First-principles data

With PBE, we obtain for nitrogen at the oxygen position in BaMgO₆SrTe (No. 216) (8.33% N) a net spin moment of the cell of 1 μB and a largest spin moment on one atom of 0.271 μB. With PBE, we obtain for the (11-20) facet of As₃GaIn₂ (No. 156) (10.7 Å film) an electron affinity of 4.2 eV. With PBE+D3(BJ), we obtain for a neutral S interstitial in Al2SeS (R3m) (28-atom cell) a largest shift of a host atom of 0.947 Å. Calculations on beta-germanium nitride with PBE yield a volume of 13 Å³ per atom. Calculations on a neutral Si vacancy in ZrPtSi (Pnma) (24-atom cell, from the pure elements) with AM05 (remark: doubtful: it includes the strain energy of another functional's geometry) yield a formation energy of 3.6 eV. With PBEsol, we obtain for CdIn₂SSe₃ (No. 1) an electron effective mass of 0.12 electron masses. Calculations on a neutral S interstitial in NbSnS4 (P2/m) (24-atom cell, from the pure elements) with PBE (remark: doubtful: it includes the strain energy of another functional's geometry) yield a formation energy of 1.6 eV. Calculations on Cu₂Ge₂La (No. 139) with r2SCAN+SOC yield a density of states within about 0.4 eV of the Fermi level of 0.265 states/eV per atom.